DFT results

- C₄H₁₂Cl₄S₂Sn in P2₁/c: r2SCAN+rVV10 calculated direct band gap with SOC 3.09 eV
- Cs₂Sc₂TeSe₃ in P3m1: r2SCAN+rVV10 calculated direct band gap with SOC 1.26 eV
- AuSbO4 in Cmmm: r2SCAN+rVV10 calculated direct band gap with SOC 1.37 eV
- NaSr₂AcS₄ in P2/m: r2SCAN+rVV10 calculated direct band gap with SOC 2.22 eV
- RbLaSnS₄ in P2₁/m: r2SCAN+rVV10 calculated direct band gap with SOC 2.68 eV
- SrMgIn2I6 in R3: r2SCAN+rVV10 calculated direct band gap with SOC 3.17 eV
- Ba₃Sr₃Sb₄As₂ in P6̄2m: r2SCAN+rVV10 calculated direct band gap with SOC 0.87 eV
- KPd₂Te₃ in R3̄m: r2SCAN+rVV10 calculated direct band gap with SOC 0.10 eV
- Sr₂GaSbSe₅ in Cmc2₁: r2SCAN+rVV10 calculated direct band gap with SOC 1.36 eV
- Ra₃P₂S₈ in P3̄m1: r2SCAN+rVV10 calculated direct band gap with SOC 2.40 eV
- NaZnSbSe3 in P21/m: r2SCAN+rVV10 calculated direct band gap with SOC 1.71 eV
- C₁₀H₈I₂N₂O₂Pb in C2/c: r2SCAN+rVV10 calculated direct band gap with SOC 2.33 eV